[r2SCAN+U] monoclinic YTiNbO6 [No. 14]: bulk modulus = 166 GPa
[r²SCAN] tetragonal Zr3Se [No. 86]: bulk modulus = 121 GPa